Calculated properties

Within optB86b-vdW, the (110) surface of GaAl2P3 [Cmc21] (7.6 Å film) is found to have an electron affinity of 3.9 eV.
Within DFT-HSE06, a Mn_{Au} center in AuBiRb2 [Cmcm] (1 in every 8 substituted) is found to have a computed max. energy gap near E_F of 0.588 eV, a computed E_gap (HOMO-LUMO) of 0.138 eV, a total magnetic moment per cell of 4 Bohr magnetons and a largest atomic spin magnetic moment of 4.305 Bohr magnetons.